Crystal; Symmetry; Case; Method; Remark; Surface energy [J/m2]
PdSn; P63/mmc; (10-10) surface, 14.1 Å film; optB88-vdW; doubtful: it includes the strain energy of another functional's geometry; 1.03
Ti3FeRh2 intermetallic; P4/mmm; (110) surface plane, 8.2 Å thick; r2SCAN+rVV10; -; 2.52
NbW2 intermetallic; Cmmm; (100) surface plane, 9.5 Å thick; SOGGA; doubtful: it includes the strain energy of another functional's geometry; 4.10
cobalt nickel indium antimonide (CoNiInSb); P2_1; (100) surface plane, 19.4 Å thick; WC; doubtful: it includes the strain energy of another functional's geometry; 0.86
Hf6CuAs2; P-62m; (10-10) surface, 6.3 Å film; PBEsol; -; 1.97
IrPt3 intermetallic; P4/nmm; (100) surface plane, 4.1 Å thick; PBEsol; -; 2.63
tantalum tungsten molybdenum silicide (TaWMoSi6); I4mm; (110) surface plane, 9.1 Å thick; PBEsol; -; 2.45
CaAlSi; I41md; (100) surface, 4.2 Å film; r2SCAN; -; 0.94